Computed values

compound & symmetry & system & theory & remark & result \\
\hline
VMo$_3$ & Immm, #71 & - & LDA & - & DOS within ~0.2 eV of E$_F$ 0.510 states/eV per atom; average Fermi velocity 6.764 10⁵ m/s \\
Mn4ZnSSeTe3 & Cm & - & PBEsol & not the ground state & DOS within ~0.2 eV of E$_F$ 0.450 states/eV per atom; spin polarization around the Fermi energy -54.52 %; largest local spin magnetic moment μ$_{spin}$ 4.308 μ_B \\
dihafnium sulfide & P6$_3$/mmc, #194 & +2.4% (10$\bar{1}$0) biaxial strain, out-of-plane dimension fixed & r2SCAN & doubtful & DOS within ~0.2 eV of E$_F$ 0.479 states/eV per atom \\
Ta$_2$W$_3$Mn & R$\bar{3}$m, #166 & lattice parameters set to Ta$_2$V$_3$Mn values & r2SCAN & - & DOS within ~0.2 eV of E$_F$ 1.111 states/eV per atom \\